CePtCl6 (space group C2/m) was studied in r²SCAN+rVV10, where its distance to the next valence band equals 0.08 eV.
Within r²SCAN, LaZr$_{4}$S$_{8}$ (space group R$\bar{3}$m, No. 166) is found to have an interband ε2 (3 eV) of 5.8 and an interband ε2 (5 eV) of 5.5.
Within r²SCAN, MnPd5Pt2 (space group Pbam) is found to have a states at the Fermi level of 1.23 per eV per atom.
CsInTe$_{2}$ (space group C2/c, No. 15) was studied in r²SCAN+rVV10, where its nearest neighbours (In–Te) equals 2.78 Å and its nearest neighbours (Cs–Te) equals 3.78 Å.
RuRhPt2 (space group Cm) was studied in r²SCAN, where its absorption of a small sphere in water (400 to 700 nm) equals 7.0 μm²/μm³ and its absorption of a small sphere in water (700 to 1350 nm) equals 1.3 μm²/μm³.
MnVF4 (space group P21/c) was studied in r²SCAN+U, where its mean spins with what they induce (Mn) equals 5 μB and its mean spins with what they induce (V) equals 3 μB.
Within r²SCAN+rVV10, Ba4Sb3 (space group I-43d) is found to have an energy of formation of -1.28 eV per atom.
Within r²SCAN, Y$_{2}$RuIr$_{3}$Ga$_{4}$ (space group P$\bar{4}$m2, No. 115) is found to have an electrons per atom (filled shells, Y 4d) of 1.8, a band centre from the Fermi level (filled shells, Y 4d) of -2.78 eV, an electrons per atom (filled shells, Ru 4d) of 7.5, a band centre from the Fermi level (filled shells, Ru 4d) of -1.83 eV, an electrons per atom (filled shells, Ir 5d) of 8.1 and a band centre from the Fermi level (filled shells, Ir 5d) of -2.64 eV.
Li$_{2}$NpSnCl$_{8}$ (space group P$\bar{1}$, No. 2) was studied in r²SCAN+rVV10, where its magnetisation equals 0.11 T.
Within r²SCAN+rVV10, C$_{8}$H$_{16}$Au$_{2}$N$_{8}$Pt (space group P$\bar{1}$, No. 2) is found to have a mean Bader basin volume (Pt) of 18.5 Å³, a mean Bader basin volume (Au) of 29.1 Å³, a mean Bader basin volume (C) of 9.5 Å³, a mean Bader basin volume (N) of 16.5 Å³ and a mean Bader basin volume (H) of 4.7 Å³.
Ca2Sn3Bi3 (space group P-62m) was studied in r²SCAN+rVV10, where its colour CIELAB (L*) equals 84, its colour CIELAB (a*) equals -3, its colour CIELAB (b*) equals 0.00 and its colour CIELAB (C*) equals 3.
Within r²SCAN + spin-orbit coupling, CsBeI$_{3}$ (space group C2/m, No. 12) is found to have a valence spin splitting of 0.00 meV, a valence spin splitting coefficient α of 0.00 eV Å, a conduction spin splitting of 0.00 meV and a conduction spin splitting coefficient α of 0.00 eV Å.